Calculated properties

compound; case; functional; remark; result
reaction Zr(CH3)2Cp2* → Zr(CH3)Cp2* + CH3* on Al-terminated D023-ZrAl3(110); -; optB88-vdW//rev-vdW-DF2; this method puts whole depositions too far uphill; surface reaction energy ΔE, each adsorbate in its own cell -0.77 eV
GaP; Re(Ga) defect, ground-state structure at each charge state q; DD-r2SCAN; not checked against measurements; elastic dipole P at charge +1, Fermi level at the valence band maximum, with P_ij = P δ_ij (positive for expansion of the host) 0.5 eV
p(2×2)-O on Ru(0001) at a quarter monolayer in hcp hollows; band of the antisymmetric Ru-O stretch of O bonded to Al and three Ru (one mode per cell) at the reacting site after the step AlMe3 → AlMe2* + Me*, 1.0 nm² surface cell; r2SCAN+rVV10; the product may have lower forms; "d_avg of the bonds involved in the stretching mode 2.125 Å; Cartesian interatomic force constant along the bond 5.3 eV/Å²"
vacant O site with 2 N occupying 2 adjacent O sites, near the amorphous HfO2/amorphous In2O3 interface; distance from interface 1 into the amorphous In2O3: 6.5 Å; HISS; "one site in one model; shallow levels aren't counted; involves a charge at which two N have bonded as N2 or its anion; the defect moves or rebonds away from this site; includes a wider rearrangement of the stack"; "preferred charge state for a Fermi level at the valence band top of amorphous In2O3 6 e; defect charge state with the Fermi level at the conduction band edge of amorphous In2O3 5 e"
theta-Al2O3; Mg(Al)-Mg(Al) associate, ground-state structure at each charge state q; DD-r2SCAN; not checked against measurements; relaxation volume ΔV_rel of the 0 charge state 12.3 Å^3
N2H4* → 2 NH2* on CO-precovered Mo(321) (9.0 CO/nm²); supercell area of 1.11 nm²; RPBE//rev-vdW-DF2; "the layer has a lower arrangement that the search missed; counts from the reactant's rearranged layer; the search may have missed a lower arrangement of the layer"; TS energy shift, covered minus clean surface, gas-referenced 0.14 eV
HfO2/SiO2 on Si0.75Ge0.25(001) strained to Si; "Si atom (bonded to 1 O at 1.64 Å, 1 S at 2.03 Å and 2 Ge at 2.43 to 2.44 Å; bonded to the added S; at the Si0.75Ge0.25/SiO2 interface at the channel's lower face) at a Si dangling bond (backed by two Ge and one O) with added S (charge -1; 0.9 Å into the amorphous SiO2 from the Si0.75Ge0.25/SiO2 interface at the channel's lower face) in a stack"; r2SCAN ΔSCF on HSE06 geometries; "atoms' shifts narrowly missed their lab check; one small model of the interface; the alloy is an ordered stand-in; the frozen core made Si's shifts 12% too large in test molecules"; ΔE_B(Si 2p) with respect to the mean E_B inside the Si0.75Ge0.25 without the defect 0.78 eV
gaseous Ta(SiMe3)F4; name: tetrafluoro(trimethylsilyl)tantalum; binary-encounter-Bethe (BEB) theory on G0W0 levels//ωB97X-D3(BJ); not checked against measurements; "total cross section for ionization by electron impact at 70 eV 20.8 Å²; total cross section for ionization by electron impact at 100 eV 20.9 Å²; total cross section for ionization by electron impact at 200 eV 17.5 Å²; total cross section for ionization by electron impact at 500 eV 10.7 Å²; total cross section for ionization by electron impact at 1000 eV 6.64 Å²"